Simulation summary

Formula  Symmetry  Functional  Remark  Result
monoclinic SiPSe3  No. 12  rev-vdW-DF2  doubtful  density of states N(E) averaged over approximately E_F ± 0.2 eV 0.188 states/eV per atom
monoclinic SnAg3P7  No. 11  DFT (r2SCAN)  -  calculated lowest direct bandgap 0.885 eV